Q: What does HSE06 (relaxed in HSE06) give for N_O in low-density a-InGaZnO4 (5.24 g/cm³) (O site, d(O–Ga) = 1.81, 1.85 Å and d(O–Zn) = 2.01 Å in the pristine structure, EF = E_CBM, chemical potentials from ½N2 and ½O2) (remark: a learned potential made the glass; not checked against measurements, and a related check on crystals missed; one site in one model; may include the glass's own relaxation)?
A: The formation energy of the defect in the +1 charge state is 5.88 eV and the formation energy of the defect in the 0 charge state is 4.60 eV.

Task: estimate the RPBE//rev-vdW-DF2 result for incoming H atom adsorbed on Mo(110) with 2.7 CH2CHCH2 per nm² already on the surface (lateral cell area: 1.12 nm²) (remark: the same calculation in rev-vdW-DF2 missed its lab check on clean surfaces).
Answer: formation energy relative to H2(g) -0.58 eV and adsorption energy relative to that on the clean surface (positive = destabilized) 0.00 eV

Q: What does optB88-vdW//rev-vdW-DF2 give for CH2CHCHCH on Ru(10-15) (remark: the same calculation in rev-vdW-DF2 missed its lab check)?
A: The formation energy referenced to gas-phase CH4 and H2 is 2.73 eV.

Q: What does rev-vdW-DF2 give for CH3CHC on Rh(111) (remark: this method missed its lab check)?
A: The formation energy referenced to gas-phase CH4 and H2 is 1.98 eV.